Simulation summary

Calculations on orthorhombic Ga2Ru (No. 70) with r2SCAN0 yield a volume of 14 Å³/atom. Measurements on Fe2O3 (R-3c) find a formation enthalpy of -822.2 kJ/mol (trigonal, 293 K). With PBE0, we obtain for hematite (Fe2O3) a formation energy of -1.8 eV/atom.